Relaxed structures from a DFT study of a Si dangling bond (backed by three N) near the interface of Si3N4 on the polar faces of Al0.25Ga0.75N

They can include metastable forms and reference structures, such as a clean host or a free molecule. Learned potentials proposed many of the starting structures, and made any amorphous part.

A reaction's end (Al20ClGa55H22N146Si50), relaxed in r2SCAN:
294
Lattice="11.4786 0 0 -0.4415 11.4701 0 -0.3003 -0.2072 23.7841" pbc="T T T"
H 5.281 8.136 0.007
H 7.291 10.279 0.006
N 10.195 1.204 0.459
N 0.047 6.629 0.541
N 9.162 4.418 0.677
N 6.984 1.982 0.784
N 3.823 2.697 0.837
N 0.738 3.517 0.828
N 6.084 5.033 0.772
N 10.57 9.676 0.827
N 4.312 11.062 0.773
N 1.639 0.412 0.946
N 2.134 8.892 0.86
N 8.338 7.368 0.979
N 5.261 8.072 1.024
N 7.481 10.416 0.991
N 3.077 5.787 1.085
Ga 8.74 2.495 1.235
Al 0.402 1.673 1.346
Al 9.258 10.967 1.306
Ga 6.544 0.266 1.411
Ga 3.365 0.872 1.444
Ga 5.675 3.169 1.419
Ga 10.948 4.872 1.399
Ga 1.775 7.051 1.407
Ga 10.168 7.859 1.364
Al 0.842 10.185 1.417
Ga 2.56 4.063 1.482
Ga 7.836 5.568 1.472
Al 4.756 6.282 1.482
Ga 3.899 9.341 1.542
Ga 7.015 8.64 1.587
N 8.79 2.513 3.247
N 9.23 10.937 3.228
N 0.356 1.75 3.265
N 10.964 4.843 3.312
N 10.112 7.842 3.317
N 0.862 10.077 3.329
N 6.531 0.201 3.364
N 3.495 0.945 3.388
N 5.659 3.318 3.364
N 2.569 4.031 3.426
N 7.823 5.541 3.387
N 4.836 6.326 3.4
N 1.726 7.12 3.398
N 6.964 8.616 3.487
N 3.893 9.324 3.458
Ga 1.684 0.444 3.922
Ga 10.098 1.239 3.939
Ga 7 2.007 3.931
Al 3.04 5.821 3.905
Ga 10.55 9.652 3.939
Ga 3.9 2.742 4.002
Ga 0.797 3.508 3.976
Ga 9.204 4.28 3.957
Al 6.087 5.052 3.993
Ga -0.032 6.603 4.011
Ga 8.341 7.339 3.997
Al 5.222 8.078 4.03
Al 2.132 8.859 4.019
Ga 7.463 10.44 3.982
Ga 4.351 11.144 4.048
N 2.998 5.839 5.845
N 1.694 0.459 5.895
N 10.098 1.225 5.893
N 6.989 1.954 5.902
N 3.897 2.745 5.939
N 0.771 3.539 5.928
N 9.254 4.295 5.905
N 6.108 5.036 5.872
N 8.339 7.355 5.928
N 5.193 8.127 5.907
N 2.162 8.852 5.914
N 10.537 9.651 5.889
N 7.425 10.457 5.93
N -0.032 6.552 5.956
N 4.373 11.13 5.996
Al 6.55 0.212 6.54
Ga 8.763 2.495 6.515
Ga 5.671 3.253 6.541
Ga 2.569 4.05 6.523
Al 10.982 4.796 6.532
Ga 7.875 5.552 6.506
Ga 4.771 6.315 6.519
Al 1.724 7.089 6.495
Ga 10.117 7.872 6.541
Ga 6.979 8.642 6.51
Al 3.894 9.364 6.531
Ga 9.213 10.916 6.549
Ga 3.453 0.96 6.571
Ga 0.385 1.734 6.564
Ga 0.831 10.145 6.559
N 6.538 0.214 8.441
N 10.992 4.786 8.424
N 7.828 5.55 8.438
N 1.728 7.092 8.384
N 3.923 9.327 8.418
N 3.421 0.998 8.531
N 0.418 1.696 8.533
N 8.758 2.499 8.456
N 5.632 3.28 8.496
N 2.611 4.003 8.485
N 4.828 6.312 8.478
N 10.109 7.91 8.48
N 6.947 8.624 8.452
N 0.847 10.191 8.529
N 9.214 10.913 8.498
Ga 9.2 4.308 9.032
Ga -0.037 6.599 9.028
Ga 8.316 7.357 9.016
Al 5.223 8.087 9.03
Ga 10.088 1.233 9.114
Ga 6.982 1.996 9.096
Al 3.898 2.754 9.105
Ga 0.843 3.513 9.135
Al 6.107 5.03 9.052
Ga 3.022 5.811 9.091
Ga 2.155 8.854 9.114
Ga 7.43 10.406 9.086
Ga 4.309 11.132 9.068
Al 1.718 0.451 9.176
Ga 10.56 9.692 9.194
N 6.128 4.999 10.944
N -0.016 6.639 10.948
N 8.343 7.379 10.922
N 5.21 8.085 10.915
N 3.903 2.762 11.003
N 9.194 4.311 10.952
N 2.965 5.838 11.036
N 7.431 10.409 11.045
N 4.261 11.047 11.006
N 1.688 0.453 11.1
N 10.068 1.294 11.056
N 7.04 1.98 11.064
N 0.818 3.492 11.133
N 2.18 8.803 11.079
N 10.559 9.755 11.209
Ga 10.966 4.864 11.525
Ga 6.465 0.166 11.584
Al 8.786 2.577 11.578
Ga 5.67 3.229 11.63
Ga 7.86 5.618 11.58
Ga 4.783 6.271 11.554
Ga 10.099 7.899 11.596
Ga 6.982 8.595 11.559
Al 3.928 9.265 11.606
Ga 3.478 0.967 11.712
Al 0.351 1.705 11.657
Al 1.67 7.068 11.673
Ga 2.603 4.055 11.78
Ga 9.13 11.024 11.758
Ga 0.944 10.114 11.867
H 0.219 1.509 13.233
H 3.735 1.13 13.291
N 6.09 0.008 13.412
N 8.939 2.947 13.382
N 10.79 5.2 13.449
N 6.977 8.281 13.444
N 8.071 5.771 13.494
N 5.004 6.109 13.45
N 1.393 7.148 13.542
N 9.991 7.818 13.486
N 4.056 8.692 13.553
N 5.574 3.144 13.719
N 2.95 4.275 13.651
N 9.019 -0.002 13.796
N 1.573 9.828 13.806
H 6.546 3.394 13.938
H -0.019 4.535 13.869
Si 9.144 4.566 13.931
H 4.259 9.626 13.949
Si 8.394 7.415 13.996
Si 5.487 7.617 14.038
Si -0.216 6.841 14.106
Si 4.552 4.655 14.206
H 0.435 2.651 14.286
Si 2.381 8.34 14.309
Si 5.596 1.343 14.434
H 9.317 10.974 14.351
Si 6.952 11.188 14.472
Si 8.833 1.723 14.559
N 0.546 3.386 14.998
N 7.253 1.387 15.134
Si 2.169 3.893 15.111
Si 0.892 10.605 15.095
N 1.524 0.807 15.356
N 10.666 10.654 15.517
N 9.195 4.321 15.6
N 3.369 2.734 15.695
N 5.689 7.653 15.75
N 8.465 7.862 15.699
N 4.654 0.463 15.757
N 10.089 1.837 15.761
N 6.581 10.178 15.77
N 4.707 4.832 15.937
N -0.388 6.792 15.855
Si 10.609 3.457 16.021
N 2.802 8.041 15.998
Si -0.1 0.815 16.118
Si 3.02 1.173 16.128
H 9.038 5.116 16.205
N 1.947 5.248 16.236
Si 7.037 8.594 16.275
Si 9.804 7.591 16.736
Si 4.368 7.923 16.741
N 1.28 10.025 16.735
Si 4.538 3.34 16.826
Si 5.263 10.863 16.761
H 6.428 2.068 16.915
Si 3.438 5.384 17.047
Si 0.496 5.752 16.985
Si -0.371 10.207 17.138
Si 2.504 9.165 17.433
N 4.239 9.576 17.366
N 11.068 4.211 17.461
N 5.701 2.369 17.571
H 6.794 6.072 17.726
N -0.141 0.328 17.846
N 2.59 1.341 17.775
N 10.293 8.927 17.777
N 9.39 6.435 17.923
N 4.051 6.692 17.938
N 6.853 0.126 18.009
N 3.49 3.991 18.041
N 7.108 8.785 17.983
H 2.027 0.606 18.175
N 0.592 6.758 18.409
H 8.726 2.148 18.511
Si 7.93 6.019 18.661
Si 7.385 10.376 18.707
Si 2.672 2.719 18.78
Si 10.054 3.894 18.899
Si 5.921 1.275 18.995
N 9.634 2.216 18.965
N 8.352 4.453 19.213
Si 10.569 6.506 19.196
N 2.098 8.844 19.169
Si 10.361 0.698 19.259
N 8.986 10.687 19.337
Si 6.516 8.154 19.534
Si 10.116 9.307 19.484
Si 4.27 6.281 19.664
N 4.988 -0.069 19.8
N 1.305 3.02 19.819
Si 1.591 7.264 19.76
N 10.93 4.98 19.922
N 3.819 2.273 19.957
N 5.416 4.869 19.984
N 4.901 7.962 20.029
N 2.531 5.84 20.054
N 7.513 6.908 20.11
N 9.934 7.769 20.14
N 6.427 2.471 20.222
N 6.656 9.777 20.151
Si 7.08 4.073 20.276
N 2.138 0.307 20.354
Si 1.128 4.654 20.447
N -0.027 9.891 20.446
Si 1.719 10.05 20.423
Si 3.772 0.715 20.641
Si 4.908 3.325 20.59
Si 4.801 9.733 20.629
Si 1.124 1.588 20.898
N 10.979 0.952 20.986
H -0.386 10.696 20.972
Si 8.738 7.441 21.304
N 0.719 7.369 21.409
H 0.183 8.238 21.373
N 3.152 9.848 21.506
Si 7.303 10.164 21.73
N 8.345 0.358 21.972
N 7.278 4.409 22.041
N 8.377 8.904 22.094
N 0.778 4.831 22.171
N 9.538 6.066 22.22
N 5.555 10.137 22.242
N 4.035 0.883 22.33
H 7.53 0.914 22.252
N 4.549 3.495 22.264
Si 9.795 1.289 22.353
N 1.65 2.283 22.394
N 10.077 3.068 22.368
Cl 4.404 6.292 22.386
Si -0.154 6.25 22.495
H 6.438 7.058 22.624
H 6.815 7.698 22.601
Si 8.928 4.449 22.691
Si 5.689 4.643 22.834
Si 4.057 10.784 22.8
Si 3.398 2.347 22.904
Si 0.36 3.357 22.887
H 1.919 8.662 23.623
H 10.195 9.434 23.586
H 8.006 7.241 23.752

A reaction's end (Al20ClGa55H22N146Si50), relaxed in HSE06:
294
Lattice="11.4786 0 0 -0.4415 11.4701 0 -0.3003 -0.2072 23.7841" pbc="T T T"
H 5.323 8.135 -0.002
H 7.357 10.258 0.026
N 10.206 1.202 0.474
N 0.057 6.633 0.52
N 9.19 4.407 0.674
N 6.999 1.978 0.802
N 3.841 2.706 0.831
N 0.766 3.523 0.83
N 6.113 5.014 0.779
N 10.577 9.685 0.843
N 4.314 11.062 0.759
N 8.328 7.374 0.934
N 2.123 8.912 0.91
N 1.644 0.417 0.963
N 5.298 8.044 1.011
N 7.493 10.414 1.013
N 3.112 5.78 1.145
Ga 8.754 2.495 1.246
Ga 10.163 7.857 1.34
Al 9.267 10.973 1.33
Ga 6.552 0.262 1.412
Ga 3.376 0.883 1.436
Al 0.413 1.681 1.356
Ga 5.691 3.176 1.42
Ga 10.969 4.873 1.392
Ga 1.791 7.052 1.404
Ga 2.581 4.054 1.498
Ga 7.861 5.574 1.455
Al 4.795 6.263 1.515
Ga 3.919 9.326 1.525
Al 0.842 10.2 1.461
Ga 7.033 8.635 1.601
N 9.239 10.938 3.246
N 0.365 1.756 3.274
N 8.802 2.513 3.255
N 10.977 4.845 3.307
N 10.116 7.84 3.302
N 6.539 0.199 3.366
N 3.507 0.947 3.385
N 5.671 3.316 3.37
N 2.579 4.023 3.438
N 7.843 5.544 3.376
N 4.862 6.326 3.418
N 1.732 7.12 3.396
N 3.91 9.32 3.448
N 0.867 10.084 3.358
N 6.977 8.617 3.497
Ga 1.697 0.453 3.928
Ga 10.109 1.241 3.947
Ga 7.01 2.005 3.932
Al 3.052 5.82 3.892
Ga 10.554 9.646 3.946
Ga 3.915 2.741 4.008
Ga 0.805 3.514 3.981
Ga 9.218 4.282 3.955
Al 6.11 5.047 3.997
Ga -0.025 6.605 4.006
Ga 8.352 7.336 3.999
Al 5.235 8.08 4.038
Al 2.147 8.857 4.016
Ga 7.468 10.441 3.988
Ga 4.358 11.141 4.045
N 3.007 5.838 5.84
N 1.703 0.462 5.899
N 10.106 1.225 5.899
N 6.998 1.952 5.903
N 3.906 2.743 5.944
N 0.778 3.54 5.931
N 9.262 4.295 5.904
N 6.121 5.034 5.876
N 8.348 7.354 5.93
N 5.203 8.128 5.912
N 2.171 8.852 5.913
N 10.541 9.648 5.894
N 7.432 10.457 5.935
N -0.026 6.554 5.952
N 4.378 11.129 5.994
Al 6.556 0.211 6.541
Ga 8.77 2.494 6.516
Ga 5.679 3.251 6.542
Ga 2.578 4.051 6.519
Al 10.989 4.798 6.532
Ga 7.885 5.552 6.508
Ga 4.778 6.313 6.513
Al 1.733 7.087 6.489
Ga 10.124 7.871 6.545
Ga 6.987 8.642 6.512
Al 3.903 9.363 6.531
Ga 3.461 0.96 6.574
Ga 0.392 1.735 6.566
Ga 0.839 10.146 6.554
Ga 9.22 10.916 6.552
N 6.541 0.214 8.442
N 10.995 4.787 8.425
N 7.833 5.549 8.439
N 1.732 7.091 8.38
N 3.927 9.327 8.418
N 3.427 0.997 8.532
N 0.421 1.697 8.533
N 8.762 2.498 8.457
N 5.637 3.279 8.496
N 2.615 4.004 8.482
N 4.831 6.31 8.474
N 10.112 7.909 8.482
N 6.952 8.624 8.454
N 0.851 10.19 8.524
N 9.217 10.913 8.5
Ga 9.203 4.306 9.031
Al 6.11 5.03 9.05
Ga -0.032 6.599 9.025
Ga 8.319 7.356 9.016
Al 5.226 8.085 9.025
Ga 10.092 1.233 9.112
Ga 6.986 1.996 9.095
Al 3.901 2.756 9.103
Ga 0.849 3.513 9.131
Ga 3.026 5.811 9.087
Ga 2.158 8.853 9.107
Ga 7.432 10.406 9.087
Ga 4.314 11.13 9.066
Al 1.722 0.451 9.171
Ga 10.564 9.692 9.193
N 6.128 4.998 10.942
N -0.018 6.638 10.946
N 8.342 7.378 10.922
N 5.21 8.082 10.912
N 3.903 2.763 11.002
N 9.195 4.31 10.952
N 2.963 5.839 11.033
N 7.432 10.409 11.047
N 4.264 11.044 11.004
N 1.689 0.451 11.093
N 10.069 1.293 11.053
N 7.039 1.978 11.062
N 0.819 3.494 11.126
N 2.176 8.803 11.073
N 10.558 9.754 11.208
Ga 10.967 4.862 11.522
Ga 4.781 6.269 11.55
Ga 6.465 0.165 11.587
Al 0.353 1.706 11.646
Al 8.786 2.576 11.574
Ga 5.67 3.228 11.626
Ga 7.86 5.617 11.575
Ga 10.097 7.898 11.594
Ga 6.981 8.593 11.556
Al 3.925 9.261 11.595
Ga 3.478 0.965 11.703
Al 1.667 7.069 11.67
Ga 2.602 4.056 11.776
Ga 9.131 11.025 11.754
Ga 0.942 10.115 11.861
H 0.233 1.505 13.223
H 3.725 1.127 13.288
N 6.089 0.021 13.416
N 8.939 2.945 13.378
N 10.789 5.198 13.446
N 5.002 6.101 13.446
N 6.968 8.273 13.44
N 8.069 5.766 13.488
N 1.379 7.158 13.539
N 9.979 7.813 13.483
N 4.048 8.686 13.544
N 5.564 3.14 13.724
N 2.939 4.281 13.651
N 9.014 0.006 13.801
N 1.566 9.836 13.803
H 6.533 3.394 13.944
H -0.026 4.535 13.871
Si 9.145 4.565 13.92
H 4.255 9.618 13.935
Si 8.384 7.408 13.993
Si 5.479 7.611 14.029
Si -0.229 6.84 14.101
Si 4.54 4.652 14.205
H 0.44 2.648 14.294
Si 2.371 8.349 14.299
Si 5.596 1.352 14.438
H 9.31 10.986 14.356
Si 6.948 11.198 14.478
Si 8.832 1.727 14.56
N 0.544 3.387 14.998
N 7.252 1.392 15.138
Si 2.163 3.904 15.115
Si 0.889 10.61 15.096
N 1.522 0.81 15.372
N 10.665 10.661 15.515
N 9.191 4.316 15.587
N 3.361 2.744 15.693
N 5.679 7.657 15.739
N 8.45 7.858 15.695
N 4.652 0.477 15.758
N 10.09 1.839 15.76
N -0.409 6.787 15.848
N 6.576 10.182 15.771
N 4.687 4.837 15.935
Si 10.605 3.459 16.012
N 2.795 8.053 15.988
Si -0.102 0.815 16.124
Si 3.019 1.185 16.134
H 9.032 5.107 16.195
N 1.926 5.251 16.246
Si 7.025 8.595 16.271
Si 9.787 7.584 16.732
Si 4.36 7.935 16.723
N 1.269 10.025 16.731
Si 4.527 3.345 16.825
Si 5.26 10.871 16.759
H 6.408 2.057 16.896
Si 3.421 5.388 17.043
Si 0.465 5.753 16.986
Si -0.38 10.204 17.133
Si 2.498 9.167 17.421
N 4.231 9.582 17.356
N 11.049 4.219 17.452
N 5.689 2.367 17.556
H 6.774 6.059 17.692
N -0.152 0.32 17.847
N 2.596 1.361 17.782
N 10.274 8.925 17.767
N 9.368 6.436 17.925
N 4.039 6.706 17.917
N 6.845 0.129 18.008
N 3.496 4 18.047
N 7.087 8.78 17.985
H 2.033 0.627 18.182
N 0.548 6.77 18.401
H 8.748 2.138 18.486
Si 7.902 5.997 18.637
Si 7.366 10.372 18.709
Si 2.664 2.735 18.793
Si 10.044 3.897 18.887
Si 5.908 1.289 18.98
N 9.638 2.215 18.968
N 8.334 4.432 19.178
Si 10.532 6.524 19.21
N 2.089 8.848 19.153
Si 10.361 0.694 19.265
N 8.968 10.688 19.341
Si 6.497 8.137 19.539
Si 10.087 9.308 19.464
Si 4.249 6.292 19.623
Si 1.563 7.265 19.728
N 4.979 -0.03 19.777
N 1.267 3.035 19.797
N 10.903 4.989 19.913
N 3.766 2.315 20.016
N 5.401 4.923 20.027
N 2.503 5.831 19.995
N 4.885 7.95 20.049
N 7.473 6.861 20.093
N 9.855 7.79 20.146
N 6.638 9.766 20.149
N 6.37 2.495 20.199
N 2.119 0.336 20.331
Si 7.097 4.048 20.278
Si 1.1 4.665 20.425
N -0.04 9.895 20.409
Si 1.701 10.082 20.38
Si 4.875 3.381 20.601
Si 4.784 9.77 20.608
Si 3.758 0.723 20.651
Si 1.121 1.616 20.888
H -0.397 10.704 20.932
N 10.984 0.941 20.99
N 0.639 7.356 21.333
Si 8.668 7.379 21.31
H 0.102 8.219 21.286
N 3.141 9.975 21.447
Si 7.251 10.097 21.754
N 8.375 0.278 22.022
N 7.381 4.258 22.024
N 0.772 4.837 22.155
N 9.533 6.031 22.205
N 8.174 8.74 22.174
N 5.522 10.154 22.226
N 4.072 0.949 22.329
N 4.53 3.651 22.278
H 7.575 0.821 22.363
Si 9.818 1.253 22.373
N 1.677 2.307 22.38
N 10.13 3.033 22.383
H 5.692 6.077 22.388
Cl 3.289 7.171 22.444
Si -0.178 6.241 22.468
H 4.405 6.491 22.454
Si 8.983 4.394 22.683
Si 5.84 4.659 22.823
Si 4.054 10.835 22.788
Si 3.427 2.414 22.891
Si 0.386 3.358 22.888
H 10.249 9.469 23.605
H 7.96 7.34 23.711
H 1.88 8.721 23.677

A reaction's end (Al20ClGa55H22N146Si50), relaxed in HSE06:
294
Lattice="11.4786 0 0 -0.4415 11.4701 0 -0.3003 -0.2072 23.7841" pbc="T T T"
H 5.302 8.139 0.015
H 7.344 10.264 0.015
N 10.199 1.205 0.462
N 0.045 6.632 0.532
N 9.165 4.418 0.673
N 6.989 1.984 0.801
N 3.827 2.701 0.83
N 0.744 3.521 0.826
N 6.094 5.026 0.768
N 10.576 9.681 0.84
N 4.314 11.064 0.763
N 2.137 8.898 0.866
N 1.643 0.415 0.961
N 8.345 7.386 0.995
N 5.275 8.079 1.03
N 7.492 10.419 1.002
N 3.088 5.795 1.067
Ga 8.745 2.496 1.24
Al 9.266 10.972 1.322
Ga 6.549 0.264 1.406
Ga 3.372 0.878 1.442
Al 0.407 1.676 1.35
Ga 5.678 3.172 1.42
Ga 10.952 4.875 1.391
Ga 1.78 7.054 1.398
Ga 10.177 7.864 1.376
Al 0.847 10.19 1.432
Ga 2.568 4.072 1.474
Ga 7.843 5.577 1.464
Al 4.765 6.284 1.475
Ga 3.904 9.344 1.542
Ga 7.023 8.65 1.607
N 8.796 2.516 3.249
N 9.235 10.94 3.241
N 0.36 1.756 3.269
N 10.966 4.848 3.307
N 10.119 7.844 3.327
N 0.866 10.079 3.339
N 6.534 0.202 3.363
N 3.502 0.95 3.387
N 5.662 3.321 3.365
N 2.573 4.037 3.419
N 7.829 5.545 3.382
N 4.84 6.328 3.396
N 1.73 7.121 3.392
N 6.968 8.621 3.502
N 3.897 9.328 3.458
Ga 1.691 0.449 3.92
Ga 10.103 1.244 3.943
Ga 7.003 2.009 3.928
Al 3.045 5.825 3.904
Ga 10.555 9.653 3.947
Ga 3.903 2.749 4
Ga 0.801 3.516 3.971
Ga 9.208 4.284 3.956
Al 6.092 5.055 3.99
Ga -0.026 6.603 4.012
Ga 8.345 7.339 4.001
Al 5.224 8.08 4.031
Al 2.139 8.858 4.019
Ga 7.464 10.446 3.989
Ga 4.355 11.147 4.049
N 3.001 5.84 5.844
N 1.697 0.461 5.894
N 10.101 1.227 5.895
N 6.992 1.956 5.9
N 3.898 2.747 5.937
N 0.774 3.542 5.924
N 9.256 4.297 5.904
N 6.112 5.038 5.87
N 8.342 7.356 5.932
N 5.196 8.128 5.908
N 2.164 8.853 5.914
N 10.539 9.653 5.895
N 7.427 10.46 5.936
N -0.029 6.553 5.957
N 4.374 11.132 5.996
Al 6.552 0.215 6.542
Ga 8.765 2.496 6.514
Ga 5.672 3.255 6.538
Ga 2.571 4.052 6.52
Al 10.985 4.798 6.531
Ga 7.877 5.554 6.506
Ga 4.773 6.316 6.517
Al 1.728 7.089 6.495
Ga 10.119 7.873 6.544
Ga 6.98 8.644 6.511
Al 3.898 9.364 6.529
Ga 3.455 0.963 6.57
Ga 0.388 1.736 6.561
Ga 0.835 10.148 6.557
Ga 9.216 10.919 6.552
N 6.538 0.216 8.442
N 10.992 4.786 8.424
N 7.829 5.55 8.438
N 1.729 7.092 8.383
N 3.924 9.328 8.417
N 3.423 0.999 8.529
N 0.418 1.698 8.529
N 8.759 2.499 8.455
N 5.633 3.281 8.493
N 2.612 4.005 8.481
N 4.828 6.312 8.476
N 10.109 7.91 8.482
N 6.948 8.625 8.453
N 0.848 10.19 8.526
N 9.214 10.914 8.5
Ga 9.2 4.307 9.031
Ga -0.036 6.6 9.026
Ga 8.315 7.357 9.017
Al 5.224 8.087 9.028
Ga 10.089 1.235 9.111
Ga 6.983 1.998 9.094
Al 3.898 2.756 9.102
Ga 0.845 3.513 9.131
Al 6.107 5.031 9.051
Ga 3.023 5.811 9.09
Ga 2.156 8.854 9.11
Ga 7.429 10.407 9.087
Ga 4.311 11.132 9.066
Al 1.718 0.452 9.171
Ga 10.561 9.693 9.195
N 6.127 4.998 10.943
N -0.019 6.638 10.947
N 8.341 7.378 10.923
N 5.209 8.082 10.915
N 3.902 2.763 11
N 9.194 4.311 10.951
N 2.963 5.839 11.034
N 7.43 10.409 11.048
N 4.262 11.044 11.003
N 1.686 0.451 11.092
N 10.067 1.294 11.051
N 7.037 1.98 11.061
N 0.818 3.494 11.126
N 2.177 8.803 11.075
N 10.556 9.754 11.21
Ga 10.967 4.862 11.523
Ga 6.463 0.167 11.584
Al 0.352 1.706 11.646
Al 8.785 2.577 11.575
Ga 5.668 3.228 11.626
Ga 7.859 5.617 11.577
Ga 4.781 6.269 11.553
Ga 10.097 7.897 11.596
Ga 6.98 8.593 11.56
Al 3.925 9.262 11.599
Ga 3.476 0.965 11.703
Al 1.667 7.069 11.671
Ga 2.602 4.055 11.777
Ga 9.13 11.026 11.754
Ga 0.941 10.114 11.863
H 0.229 1.506 13.223
H 3.715 1.125 13.286
N 6.089 0.027 13.414
N 8.94 2.945 13.378
N 10.792 5.196 13.448
N 5.003 6.099 13.45
N 6.971 8.27 13.444
N 8.072 5.764 13.49
N 1.384 7.153 13.54
N 9.984 7.81 13.485
N 4.05 8.684 13.549
N 5.566 3.139 13.725
N 2.942 4.278 13.651
N 9.015 0.006 13.8
N 1.567 9.828 13.805
H 6.534 3.394 13.943
H -0.023 4.532 13.873
Si 9.148 4.564 13.924
H 4.256 9.615 13.942
Si 8.389 7.406 13.996
Si 5.481 7.609 14.035
Si -0.223 6.838 14.104
Si 4.541 4.649 14.209
H 0.44 2.647 14.296
Si 2.375 8.343 14.305
Si 5.6 1.355 14.442
H 9.31 10.984 14.355
Si 6.948 11.201 14.474
Si 8.835 1.728 14.56
N 0.547 3.385 15.001
N 7.255 1.393 15.139
Si 2.166 3.902 15.114
Si 0.89 10.603 15.097
N 1.522 0.805 15.361
N 10.667 10.656 15.519
N 9.197 4.316 15.591
N 3.362 2.74 15.693
N 5.683 7.654 15.745
N 8.458 7.858 15.698
N 4.653 0.476 15.755
N 10.094 1.838 15.759
N 6.574 10.183 15.763
N 4.689 4.834 15.939
N -0.398 6.789 15.853
Si 10.609 3.458 16.017
N 2.797 8.043 15.995
Si -0.098 0.813 16.12
Si 3.018 1.179 16.127
H 9.037 5.107 16.198
N 1.933 5.25 16.241
Si 7.03 8.598 16.264
Si 9.798 7.588 16.734
Si 4.363 7.927 16.735
N 1.274 10.024 16.733
Si 4.523 3.343 16.829
Si 5.259 10.867 16.755
H 6.406 2.061 16.913
Si 3.424 5.389 17.046
Si 0.479 5.751 16.989
Si -0.374 10.206 17.138
Si 2.5 9.162 17.426
N 4.231 9.579 17.352
N 11.058 4.216 17.458
N 5.68 2.363 17.567
H 6.796 6.066 17.698
N -0.146 0.324 17.845
N 2.58 1.351 17.771
N 10.289 8.922 17.774
N 9.391 6.432 17.924
N 4.04 6.697 17.933
N 6.836 0.129 18.005
N 3.481 3.997 18.045
N 7.098 8.794 17.972
H 2.018 0.615 18.169
N 0.583 6.756 18.413
H 8.724 2.152 18.534
Si 7.924 6.013 18.644
Si 7.373 10.381 18.7
Si 2.666 2.722 18.782
Si 10.052 3.899 18.895
Si 5.897 1.277 18.988
N 9.641 2.22 18.964
N 8.348 4.45 19.204
Si 10.559 6.513 19.206
N 2.094 8.843 19.161
Si 10.361 0.697 19.259
N 8.976 10.689 19.329
Si 6.506 8.158 19.516
Si 10.101 9.306 19.476
Si 4.265 6.285 19.656
N 4.977 -0.069 19.792
N 1.302 3.026 19.82
Si 1.585 7.263 19.755
N 10.926 4.983 19.92
N 3.814 2.27 19.955
N 5.414 4.87 19.978
N 4.891 7.972 20.011
N 2.533 5.849 20.065
N 7.498 6.902 20.079
N 9.905 7.776 20.147
N 6.646 9.778 20.141
N 6.412 2.473 20.209
N 2.128 0.31 20.345
Si 7.074 4.068 20.264
Si 1.122 4.661 20.447
N -0.034 9.891 20.429
Si 1.711 10.052 20.407
Si 3.762 0.709 20.64
Si 4.9 3.329 20.583
Si 4.791 9.74 20.615
Si 1.121 1.594 20.894
N 10.979 0.947 20.987
H -0.39 10.698 20.951
Si 8.699 7.426 21.305
H 0.152 8.223 21.338
N 0.695 7.362 21.386
N 3.143 9.865 21.491
Si 7.279 10.145 21.73
N 8.351 0.335 21.986
N 7.286 4.365 22.032
N 8.305 8.864 22.116
N 0.77 4.829 22.169
N 9.531 6.051 22.21
N 5.539 10.138 22.228
N 4.031 0.89 22.325
H 7.539 0.897 22.254
N 4.532 3.515 22.256
Si 9.799 1.274 22.359
N 1.649 2.284 22.391
N 10.083 3.053 22.374
Cl 4.554 6.351 22.37
Si -0.171 6.243 22.482
H 7.079 6.478 22.476
H 6.9 7.201 22.529
Si 8.936 4.429 22.686
Si 5.7 4.631 22.829
Si 4.05 10.79 22.79
Si 3.395 2.353 22.896
Si 0.358 3.353 22.886
H 1.913 8.68 23.631
H 10.21 9.444 23.602
H 8.024 7.303 23.772
